DFT results

Crystal & Space group & Case & Method & Remark & Energy of substitution [eV] \\
\hline
Ag2 B2 S3 Se1 & #5 & As_S defect (site 2 of 2), 1/12 substitution & DFT (r2SCAN) & - & 1.65 \\
S8 Sn3 Ta1 & #10 & Se_S defect (site 1 of 4), 1/16 substitution & DFT (r2SCAN) & doubtful: it includes the strain energy of another functional's geometry & 0.17 \\
Al1 Cu2 Ti1 & #225 & Zn_Ti defect, 1/8 substitution & SG4 & - & 0.97 \\
Al4 As1 P1 Sb2 & #38 & Si_P defect, 1/4 substitution & DFT (r2SCAN) & - & 2.14 \\
Ni7 Ta1 & #187 & Pd_Ni defect (site 1 of 3), 1/21 substitution & DFT-PBEsol & - & -0.08 \\
Ag1 Mg4 Pt2 & #166 & Cu_Ag defect, 1/4 substitution & DFT-PBEsol & - & 0.37 \\
NaLa2TaO6 & R3 & N substituting for O (site 1 of 2), 1 in 24 & DFT-PBEsol & - & 5.45 \\
Ca1 O6 Sr2 Ta1 & #14 & Y_Ca defect, 1/4 substitution & r2SCAN+SOC & doubtful: it includes the strain energy of another functional's geometry & -4.33 \\